Simulation summary

hybrid DFT (HSE06) gives the Zn<sub>Sn</sub>–V<sub>O</sub> pair in rutile SnO<sub>2</sub> (charge +1, spin 1/2, about Cs symmetry, nucleus: Sn with 6 O at 1.99 to 2.17 Å, 2.17 Å from the atom with the most spin) (remark: the isotropic part lacks core polarization) a smallest-magnitude principal value of the ¹¹⁹Sn hyperfine tensor of 117 MHz, a ¹¹⁹Sn HFC tensor principal value (second largest in magnitude) of 122 MHz and a tin-119 hyperfine tensor eigenvalue with the largest absolute value of 139 MHz.